When interstitial beryllium next to nitrogen-site phosphorus in alpha-gallium(III) nitride (charge +2, atom: Be with 3 N at 1.70 Å and 6 Ga at 2.27 to 2.59 Å, part of the defect) is calculated with HSE06 ΔSCF on r2SCAN geometries (remark: such values missed their lab check, which had only other elements), the Be 1s binding energy minus that of beryllium substituting for gallium in charge state -1 is 3.08 eV.